OH-terminated amorphous Al2O3 (7.2 OH nm⁻²), reaction C10H23OSi* + H* → C10H24OSi at a full inhibitor layer of (dimethylamino)dimethyl(octyl)silane (bound by SiMe2(nOct)(NMe2) + H* → SiC10H23* + C2H7N; 2.7 per nm²), 1.11 nm² of surface per supercell | r2SCAN+rVV10 (remark: crowded by its periodic images; one patch of a glass that a learned potential made; the slab has a lower form) | Bader atomic charge of the Al atom taking part in the reaction, at the transition state 2.60 e | Bader atomic charge of the H atom taking part in the reaction, at the transition state 0.62 e
hydroxylated α-cristobalite SiO2(101) with 4.9 single silanols per nm², reaction O-AlCl2* + H → O-AlCl* + HCl (ligand's removal by a hydrogen atom; following O-H* + AlCl3 → O-AlCl2* + HCl; the grafted Al is bonded to one O and one OH of the surface), slab model with a 1.63 nm² lateral cell | r2SCAN+rVV10 | Bader atomic charge Q(Al) of the reacting atom in the transition-state structure 2.18 e | Bader atomic charge Q(Cl) of the reacting atom in the transition-state structure -0.55 e | Bader atomic charge Q(H) of the reacting atom in the transition-state structure 0.13 e
bare Ru(0001), reaction AlMe2(OiPr) → AlMe(OiPr)* + Me* (AlMe2(OiPr) = isopropoxodimethylaluminium) at a full inhibitor layer of acetylacetone (enol) (bound by Hacac → C5H7O2* + ½ H2; 2.5 per nm²), less one molecule per cell,, 1.57 nm² cell | r2SCAN+rVV10 | Bader atomic charge of the Al atom taking part in the reaction, at the transition state 2.48 e | Bader atomic charge of the C atom taking part in the reaction, at the transition state -0.71 e
clean Mo(110), reaction AlMe2(OiPr) → AlMe(OiPr)* + Me* (AlMe2(OiPr) = isopropoxodimethylaluminium), 1.12 nm² of surface per supercell | r2SCAN+rVV10 | Bader atomic charge of the Al atom taking part in the reaction, at the transition state 1.60 e | Bader atomic charge of the C atom taking part in the reaction, at the transition state -0.49 e